* Ag2USb2S6 (C2/m): hybrid DFT (HSE06) calculated least direct gap 1.69 eV
* HfCuF6 (C2/m): r2SCAN+U energy of formation -3.23 eV per atom
* La2Pd5Pt (Pbam): DFT (r2SCAN) states at Fermi level with spin-orbit coupling 0.25 per eV per atom
* La2Ni2Ga (C2/c): DFT (r2SCAN) energy of formation -0.46 eV per atom